TASK on r²SCAN geometries predicts that Ge (Fd-3m) with Sb on 3.12% of the Ge sites (1.4×10²¹ cm⁻³) (periodic array of neutral dopants, at the undoped r2SCAN lattice, no spin-orbit coupling, conduction band edge taken at L) (remark: not checked against measurements) has an energy of the conduction valley at Γ relative to the band edge (undoped host) of -0.077 eV, a change on doping in the energy of the conduction valley at Γ relative to the band edge of 0.043 eV, an energy of the conduction valley at 0.81 of the way from Γ to X relative to the band edge (undoped host) of 0.439 eV and a change on doping in the energy of the conduction valley at 0.81 of the way from Γ to X relative to the band edge of -0.047 eV.
r²SCAN+rVV10 gives the reaction O-H* + MoO2Br2 → O-MoOBr2(OH)* on Cu2O(100) with 5.6 bridging OH per nm² (a model of copper's native oxide) (1.43 nm² cell) a H-O distance at the transition state (a bond that the reaction forms) of 1.23 Å, a Mo-O distance at the transition state (a bond that the reaction forms) of 2.27 Å, a O-H distance at the transition state (a bond that the reaction breaks) of 1.21 Å and a lower bound on the transition state's imaginary frequency of 1405 cm-1.
r²SCAN on HSE06 geometries gives V_Al–C_Al in α-aluminium oxide (charge 0, spin 1, about C1 symmetry, nucleus: Al with 6 O at 1.84 to 1.98 Å, 1.87 Å from the atom with the most spin) (remark: the ground state is unsure; the isotropic part lacks core polarization) an isotropic ²⁷Al hyperfine coupling a of -11.7 MHz and an axial ²⁷Al hyperfine coupling b (A∥ = a + 2b) of 0.44 MHz.
HSE06-D3(BJ)//r²SCAN+rVV10 with a ωB97M-V cluster correction gives the etch step (*O)2SiF(OH) + HF(g) + NH3(g) → (*O)2SiF2 + H2O(g) + NH3(g) (HF replacing OH, with NH3 as the proton's relay) on hydroxylated α-quartz SiO2(0001) (9.7 geminal silanols/nm²) (in-plane cell area of 1.44 nm²) (remark: r2SCAN+rVV10 missed its lab check on barriers; a higher saddle may lie on the way; a lower adsorbed state, with the proton already passed, may exist; a proton is already shared or passed in the adsorbed state; the saddle covers only a later part of the step; the saddle may be that of another motion) an activation barrier (from the adsorbed state) of 0.51 eV and an overall barrier (largest rise from any state to a later one, desorption included) of 1.21 eV.